Crystal, Space group, Case, Method, Remark, Result
Sn3GeSi2, Imm2, -, PET-OMAD-S (machine-learned potential), -, enthalpy of formation 0.11 eV per atom
GaIn4BP3As3, "Cm, #8", -, LDA, doubtful: the gap is so narrow that the bands may be inverted, direction-averaged hole mass m_h (harmonic mean) 0.054 m_0
RhRu2, "C2/c, #15", -, LDA (VWN), -, density of states N(E) averaged over approximately E_F ± 0.2 eV 0.831 states/eV per atom
Se (elemental selenium), "P3121, #152", "neutral lithium interstitial defect, -1% biaxial (0001) strain, 27-atom supercell, elemental reference states", GGA-PBE, doubtful: it includes the strain energy of another functional's geometry, formation energy E_f -0.47 eV